Simulation summary

Hf2NbS5Te in #8, -1% uniaxial deformation along [100] / r2SCAN+D3(BJ) / volume 22.6 Å³/atom
lead tin telluride (Pb4Sn3Te7) in #160 / DFT (PBEsol) (remark: doubtful: the gap is so narrow that the bands may be inverted) / harmonic average of the effective mass of holes over crystal directions 0.063 m_e